Calculated properties

We ran the learned potential PET-OMATPES on Cs2CuO2 (P42/mbc) and found that its energy above the crystal of the most stable alternative structure found, with both relaxed and evaluated by a machine-learned potential is -71 meV per atom.
We ran the learned potential PET-OMATPES on NaNi2BeAs (P4/nmm) and found that its energy above the crystal of the most stable alternative structure found, with both relaxed and evaluated by a machine-learned potential is -5 meV per atom.
When Rb2Mn2Co2H13 (Imm2) is calculated with the learned potential PET-OMATPES, the energy above the crystal of the most stable alternative structure found, with both relaxed and evaluated by a machine-learned potential is -80 meV per atom.
When AuXeF3 (Cm) is calculated with the learned potential PET-MAD, the energy above the crystal of the most stable alternative structure found, with both relaxed and evaluated by a machine-learned potential is -135 meV per atom.
We ran the learned potential PET-OMATPES on U2SiB (Pmn21) and found that its energy above the crystal of the most stable alternative structure found, with both relaxed and evaluated by a machine-learned potential is -8 meV per atom.
We ran the learned potential PET-MAD on Rb4PdSb4 (C2/m) and found that its energy above the crystal of the most stable alternative structure found, with both relaxed and evaluated by a machine-learned potential is -9 meV per atom.